{"compound": "Co2 Mn1", "space_group": "#139", "method": "r2SCAN meta-GGA", "interband ε_2 at 3 eV": 18, "interband ε_2 at 5 eV": 6.8}
{"compound": "Ga2 I8 In1 Rb1", "space_group": "#147", "method": "r2SCAN+rVV10", "abs(C_Q) for In [MHz]": 37.4, "highest-frequency In NQR line [MHz]": 6.23, "V_zz(Ga) [×10²¹ V/m²]": -0.70, "EFG asymmetry parameter η at the Ga site": 0.00, "abs(C_Q) for Ga [MHz]": 2.88, "highest-frequency Ga NQR line [MHz]": 1.44}